Crystal  System  Theory  Remark  ⁶³Cu principal hyperfine coupling constant (smallest in magnitude) [MHz]  Intermediate-magnitude principal value of the ⁶³Cu hyperfine tensor [MHz]  ⁶³Cu hyperfine A-tensor eigenvalue with the largest absolute value [MHz]  ⁶³Cu Fermi contact term due to core polarisation [MHz]
hexagonal La2O3  Cu atom occupying a La lattice site, charge -1, spin 1/2, about Cs symmetry, nucleus: Cu with 4 O at 1.93 to 2.12 Å and 2 La at 3.20 Å, part of the defect and with the most spin  HSE06  transition-metal guests' couplings missed their lab check; much of the isotropic part may be the PAW potential's error; the orbital term is left out, and may be large  3.36  -66.8  -823  -210